DFT results

PET-OMat-S (machine-learned potential) gives orthorhombic Ag1 Ba1 Ga2 Mg1 (space group F222) a lowest optical phonon frequency at Γ (imaginary shown as negative) of 35.78 cm⁻¹. HSE predicts that TiMo5Al2 (space group P-4m2) has a lowest optical phonon frequency at Γ (imaginary shown as negative) of 152.3 cm⁻¹. GFN1-xTB (tight binding) gives tetragonal Al2 As1 P1 (space group P-4m2) (at the lattice parameters of Ga2PAs) a lowest optical phonon frequency at Γ (imaginary shown as negative) of 69.14 cm⁻¹. PET-MAD-S 1.6 (machine-learned potential) gives tetragonal Ag5 Al4 (space group I4/mmm) a lowest optical phonon frequency at Γ (imaginary shown as negative) of 37.98 cm⁻¹. r²SCAN predicts that tetragonal Ti8 W1 (space group I4/mmm) has a lowest optical phonon frequency at Γ (imaginary shown as negative) of -106.1 cm⁻¹. PET-OMat-S (machine-learned potential) predicts that trigonal Cl6 Pu1 Rb2 (space group P-3m1) has a lowest optical phonon frequency at Γ (imaginary shown as negative) of -25.74 cm⁻¹. PET-OMat-S (machine-learned potential) predicts that MnPtNi2 (space group P4/mmm) has a lowest optical phonon frequency at Γ (imaginary shown as negative) of 154.6 cm⁻¹. rev-vdW-DF2 predicts that monoclinic Mo1 Pt1 S4 (space group C2/m) has a lowest optical phonon frequency at Γ (imaginary shown as negative) of -79.21 cm⁻¹. DFT-LDA gives Au7Pb (space group Fm-3m) a lowest optical phonon frequency at Γ (imaginary shown as negative) of 40.78 cm⁻¹. MACE-MPA-0 (machine-learned potential) gives Mo4Pd3Pt (space group Fmm2) a lowest optical phonon frequency at Γ (imaginary shown as negative) of 81.75 cm⁻¹. PET-OMat-S (machine-learned potential) predicts that rhombohedral N5 Si1 Zr4 (space group R-3m) has a lowest optical phonon frequency at Γ (imaginary shown as negative) of 95.49 cm⁻¹. MACE-MPA-0 (machine-learned potential) predicts that Sc4Pd3Zn (space group P4/mmm) has a lowest optical phonon frequency at Γ (imaginary shown as negative) of 60.36 cm⁻¹. Stillinger-Weber (force field) predicts that tetragonal Hg1 S2 Te1 Zn2 (space group I-4m2) has a lowest optical phonon frequency at Γ (imaginary shown as negative) of 74.57 cm⁻¹. GGA-PBEsol gives Hg2SnSiP4 (space group I-4) a lowest optical phonon frequency at Γ (imaginary shown as negative) of 38.40 cm⁻¹. PET-OMAD-S (machine-learned potential) gives trigonal Mo2 Ru3 (space group P3m1) a lowest optical phonon frequency at Γ (imaginary shown as negative) of 23.88 cm⁻¹. AM05 predicts that trigonal Cd1 Hg2 S4 Zn1 (space group P3m1) has a lowest optical phonon frequency at Γ (imaginary shown as negative) of 20.24 cm⁻¹. PET-OMat-S (machine-learned potential) gives orthorhombic Au3 Fe4 Pt2 (space group Imm2) a lowest optical phonon frequency at Γ (imaginary shown as negative) of 45.30 cm⁻¹. SevenNet-l3i5 (machine-learned potential) predicts that In2Ti2O7 (space group C2/m) has a lowest optical phonon frequency at Γ (imaginary shown as negative) of 101.0 cm⁻¹. PET-MAD-S 1.6+D3(BJ) (machine-learned potential) gives H3CdSI3 (space group P1) a lowest optical phonon frequency at Γ (imaginary shown as negative) of 26.29 cm⁻¹. GGA-PBEsol gives monoclinic Ag1 O8 P3 (space group C2/m) a lowest optical phonon frequency at Γ (imaginary shown as negative) of -66.32 cm⁻¹, a ⟨ε_∞⟩ of 2.970, a strong-absorption onset (α = 10 μm⁻¹) of 5.899 eV, a reflectivity at 589 nm of 7.950 %, a 589 nm refractive index of 1.785 and a 589 nm extinction coefficient of 0.000. rVV10 predicts that monoclinic Nb2 Pt2 S7 Te1 (space group Pm) has a lowest optical phonon frequency at Γ (imaginary shown as negative) of -157.9 cm⁻¹. MACE-MPA-0 (machine-learned potential) predicts that cubic Cr5 Mg1 Te8 (space group F-43m) has a lowest optical phonon frequency at Γ (imaginary shown as negative) of 57.79 cm⁻¹. GGA-PBEsol predicts that Mn2Fe3Pt2Ni3 (space group P4/mmm) (remark: not the ground state) has a lowest optical phonon frequency at Γ (imaginary shown as negative) of 52.04 cm⁻¹. SevenNet-0 (machine-learned potential) gives cubic Au4 Pd1 Y1 (space group F-43m) a lowest optical phonon frequency at Γ (imaginary shown as negative) of -35.32 cm⁻¹. EAM (force field) predicts that cubic Co1 Pd7 (space group Fm-3m) has a lowest optical phonon frequency at Γ (imaginary shown as negative) of 77.62 cm⁻¹. PET-OMat-S (machine-learned potential) predicts that Ti5TaCo6 (space group Cmmm) has a lowest optical phonon frequency at Γ (imaginary shown as negative) of 103.9 cm⁻¹. MACE-MPA-0 (machine-learned potential) gives orthorhombic Ag2 Bi1 Cs4 P1 (space group Amm2) a lowest optical phonon frequency at Γ (imaginary shown as negative) of 18.23 cm⁻¹. SevenNet-0 (machine-learned potential) predicts that monoclinic Au3 Ga1 Mn1 (space group P21/m) has a lowest optical phonon frequency at Γ (imaginary shown as negative) of 23.33 cm⁻¹. GGA-PBEsol gives tetragonal C1 Co1 Fe2 La1 (space group P4/mmm) a lowest optical phonon frequency at Γ (imaginary shown as negative) of 110.5 cm⁻¹. HSEsol gives hexagonal Mg1 Si1 Zn1 (space group P63/mmc) a lowest optical phonon frequency at Γ (imaginary shown as negative) of -95.70 cm⁻¹. GGA-PBEsol gives rhombohedral Co4 Mg1 Ti3 (space group R-3m) a lowest optical phonon frequency at Γ (imaginary shown as negative) of 145.8 cm⁻¹. HSE predicts that trigonal Al10 Ti1 W1 (space group P312) has a lowest optical phonon frequency at Γ (imaginary shown as negative) of 130.0 cm⁻¹.